We ran PBEsol on P in an interstitial position (P$_\text{i}$) in tungsten disilicide (WSi$_{2}$) (space group #139) (remark: not checked against measurements; a host atom left its site as it relaxed; may not be converged with the cell's size) and found that its formation energy relative to the most stable P site in the extreme W-rich limit, where a native defect has zero formation energy is 7.56 eV, its formation energy relative to the most stable P site in the extreme Si-rich limit, where a native defect has zero formation energy is 4.93 eV and its relative formation energy of P (most stable site = 0) at chemical potentials midway between the two limits is 6.24 eV.

We ran PBEsol on a P-on-Si substitution (P$_\text{Si}$) in trimolybdenum silicide (Mo$_{3}$Si) (space group #223) (remark: not checked against measurements) and found that its formation energy relative to the most stable P site in the extreme Mo-rich limit, where a native defect has zero formation energy is 0.00 eV, its formation energy relative to the most stable P site in the extreme Si-rich limit, where a native defect has zero formation energy is 0.54 eV and its relative formation energy of P (most stable site = 0) at chemical potentials midway between the two limits is 0.00 eV.

We ran RPBE on P on Nb's site in Nb (space group Im-3m) (remark: not checked against measurements) and found that its ΔE$_{f}$ relative to the most stable P site is 0.00 eV.

When P on Si's site in TiSi2 (space group Cmcm) (the 4c Si site whose nearest neighbor is Si at 2.51 Å) is calculated with r2SCAN (remark: not checked against measurements), the formation energy relative to the most stable P site in the extreme Ti-rich limit, where a native defect has zero formation energy is 0.16 eV, the formation energy relative to the most stable P site in the extreme Si-rich limit, where a native defect has zero formation energy is 0.16 eV and the relative formation energy of P (most stable site = 0) at chemical potentials midway between the two limits is 0.16 eV.